With PBEsol, we obtain for the (11-20) surface of In5N3P2 (space group R3m) (5.6 Å film) an ionization potential of 5.09 eV.
With HSE03, we obtain for a free-standing 2D crystal of NiNb2S4Se2 (space group C2/m, #12) (1 layer) a workfunction of 5.55 eV.